Computed values

1. gas-phase electron-impact dissociative ionization GeFI3 + e⁻ → F⁺ + GeI3 + 2e⁻: ωB97M-V//ωB97X-D3(BJ) (remark: not checked against measurements) thermodynamic energy threshold E_thr at 0 K 22.21 eV
2. gas-phase electron-impact dissociative ionization POBr3 + e⁻ → O⁺ + PBr3 + 2e⁻: r2SCAN-D4//ωB97X-D3(BJ) (remark: not checked against measurements) thermodynamic energy threshold E_thr at 0 K 18.88 eV
3. gas-phase dissociative ionization e⁻ + Mg(OEt) → Mg⁺ + OEt + 2 e⁻: PBE0-D3(BJ)//ωB97X-D3(BJ) (remark: not checked against measurements; a structure keeps a stray imaginary mode) thermodynamic energy threshold E_thr at 0 K 9.93 eV
4. gas-phase dissociative electron attachment e⁻ + Zr(NH2)3(NMe2) → Zr(NH2)2(NMe2)⁻ + NH2: B2GP-PLYP-D3(BJ)//ωB97X-D3(BJ) (remark: not checked against measurements) thermodynamic energy threshold E_thr at 0 K 4.04 eV
5. gas-phase dissociative ionization e⁻ + Ni(CO)2(NCMe) → Ni(CO)(NCMe)⁺ + CO + 2 e⁻, NCMe: acetonitrile: r2SCAN-D4//ωB97X-D3(BJ) (remark: not checked against measurements; the double hybrid and the other functionals disagree) thermodynamic energy threshold E_thr at 0 K 8.45 eV
6. gas-phase EI fragmentation GaClBr2 + e⁻ → [GaBr2]⁺ + Cl + 2e⁻: CCSD(T)//ωB97X-D3(BJ) (remark: not checked against measurements) thermodynamic energy threshold E_thr at 0 K 11.88 eV
7. the gas-phase dissociative electron attachment e⁻ + Te(OH)(OEt) → Te(OEt) + OH⁻: CCSD(T)//ωB97X-D3(BJ) (remark: not checked against measurements) thermodynamic energy threshold E_thr at 0 K 1.14 eV
8. gas-phase ion-pair formation e⁻ + CH2C≡CH → CHCCH⁺ + H⁻ + e⁻, parent molecule: propargyl radical: r2SCAN-D4//ωB97X-D3(BJ) (remark: not checked against measurements) thermodynamic energy threshold E_thr at 0 K 12.36 eV
9. gas-phase dissociative ionization e⁻ + InH(NEt2) → In(NEt2)⁺ + H + 2 e⁻: PBE0-D3(BJ)//ωB97X-D3(BJ) (remark: not checked against measurements) thermodynamic energy threshold E_thr at 0 K 7.64 eV
10. electron-induced dipolar dissociation (DD) of an isolated LuBr molecule into Lu⁺ and Br⁻: PBE0-D3(BJ)//ωB97X-D3(BJ) (remark: not checked against measurements) thermodynamic energy threshold E_thr at 0 K 7.12 eV
11. dissociative attachment process e + InHBr → H⁻ + InBr in the gas phase: r2SCAN-D4//ωB97X-D3(BJ) (remark: not checked against measurements) thermodynamic energy threshold E_thr at 0 K 0.27 eV
12. electron-induced ion-pair dissociation of gaseous GeCl2(PH3) into PH3⁺ and GeCl2⁻: PBE0-D3(BJ)//ωB97X-D3(BJ) (remark: not checked against measurements) thermodynamic energy threshold E_thr at 0 K 8.72 eV
13. gas-phase DEA channel MoO2(OH) + e⁻ → MoO2 + OH⁻: CCSD(T)//ωB97X-D3(BJ) (remark: not checked against measurements; some of this molecule's thresholds have a large triples correction) thermodynamic energy threshold E_thr at 0 K 3.16 eV
14. the gas-phase dissociative ionization e⁻ + SnMe3(CF3) → SnMe2(CF3)⁺ + CH3 + 2 e⁻: PBE0-D3(BJ)//ωB97X-D3(BJ) (remark: not checked against measurements) thermodynamic energy threshold E_thr at 0 K 10.01 eV
15. the gas-phase dissociative ionization e⁻ + InCl2(NH2) → InCl(NH2)⁺ + Cl + 2 e⁻: CCSD(T)//ωB97X-D3(BJ) (remark: not checked against measurements) thermodynamic energy threshold E_thr at 0 K 11.30 eV
16. electron-induced ion-pair dissociation of gaseous MoCl(CO)5 into CO⁺ and MoCl(CO)4⁻: ωB97M-V//ωB97X-D3(BJ) (remark: not checked against measurements; far from the other functionals) thermodynamic energy threshold E_thr at 0 K 12.04 eV
17. ion-pair production in the gas phase (e + NCl3 → NCl2⁺ + Cl⁻ + e): PBE0-D3(BJ)//ωB97X-D3(BJ) (remark: not checked against measurements) thermodynamic energy threshold E_thr at 0 K 7.94 eV
18. gas-phase DEA channel Ga(O2CH)3 + e⁻ → Ga(O2CH)2 + O2CH⁻: B2GP-PLYP-D3(BJ)//ωB97X-D3(BJ) (remark: not checked against measurements) thermodynamic energy threshold E_thr at 0 K 1.17 eV
19. the gas-phase dissociative electron attachment e⁻ + SiOI → SiI⁻ + O: r2SCAN-D4//ωB97X-D3(BJ) (remark: not checked against measurements) thermodynamic energy threshold E_thr at 0 K 4.21 eV
20. gas-phase dissociative electron attachment e⁻ + MoO2(OiPr) → MoO(OiPr) + O⁻: ωB97M-V//ωB97X-D3(BJ) (remark: not checked against measurements) thermodynamic energy threshold E_thr at 0 K 4.74 eV
21. gas-phase dissociative ionization e⁻ + InHMe2 → InHMe + CH3⁺ + 2 e⁻: CCSD(T)//ωB97X-D3(BJ) (remark: not checked against measurements) thermodynamic energy threshold E_thr at 0 K 12.54 eV
22. the gas-phase dissociative electron attachment e⁻ + Sb(SiMe3)2 → Sb(SiMe3)⁻ + SiMe3: ωB97M-V//ωB97X-D3(BJ) (remark: not checked against measurements) thermodynamic energy threshold E_thr at 0 K 1.09 eV
23. gas-phase dissociative ionization e⁻ + tBu-dad → (CH3)2CNCHCHNC(CH3)3⁺ (rearranged) + CH3 + 2 e⁻, parent molecule: 1,4-di-tert-butyl-1,4-diazabutadiene: ωB97M-V//ωB97X-D3(BJ) thermodynamic energy threshold E_thr at 0 K 8.19 eV
24. gas-phase dissociative ionization e⁻ + Ti(NMe2)2(OH) → Ti(NMe2)2⁺ + OH + 2 e⁻: ωB97M-V//ωB97X-D3(BJ) (remark: not checked against measurements) thermodynamic energy threshold E_thr at 0 K 10.98 eV
25. polar dissociation of an isolated Mg(SiH3)Cl molecule to MgCl⁺ and SiH3⁻ by electron impact: ωB97M-V//ωB97X-D3(BJ) (remark: not checked against measurements) thermodynamic energy threshold E_thr at 0 K 8.80 eV
26. ion-pair production in the gas phase (e + TaOF → TaO⁺ + F⁻ + e): r2SCAN-D4//ωB97X-D3(BJ) (remark: not checked against measurements) thermodynamic energy threshold E_thr at 0 K 10.64 eV
27. dissociative electron capture by VF yielding V⁻ + F in the gas phase: PBE0-D3(BJ)//ωB97X-D3(BJ) (remark: not checked against measurements) thermodynamic energy threshold E_thr at 0 K 5.13 eV
28. gas-phase electron-impact dissociative ionization AlCl2Br + e⁻ → Cl⁺ + AlClBr + 2e⁻: r2SCAN-D4//ωB97X-D3(BJ) (remark: not checked against measurements) thermodynamic energy threshold E_thr at 0 K 17.85 eV
29. EI fragmentation pathway SbF + e⁻ → Sb⁺ + F + 2e⁻ (gas phase): PBE0-D3(BJ)//ωB97X-D3(BJ) (remark: not checked against measurements; an atom's spin-orbit lowering may be too small) thermodynamic energy threshold E_thr at 0 K 12.81 eV
30. gas-phase EI fragmentation ReBr3 + e⁻ → [ReBr2]⁺ + Br + 2e⁻: PBE0-D3(BJ)//ωB97X-D3(BJ) (remark: not checked against measurements) thermodynamic energy threshold E_thr at 0 K 11.41 eV
31. dissociative (e,2e) reaction of gas-phase ZnCl(NSi2H6) leading to neutral ZnCl and structurally rearranged NSi2H6⁺: B2GP-PLYP-D3(BJ)//ωB97X-D3(BJ) (remark: not checked against measurements) thermodynamic energy threshold E_thr at 0 K 9.64 eV
32. BH⁻ + H dissociation channel of electron attachment to an isolated BH2 molecule: B2GP-PLYP-D3(BJ)//ωB97X-D3(BJ) (remark: not checked against measurements) thermodynamic energy threshold E_thr at 0 K 3.46 eV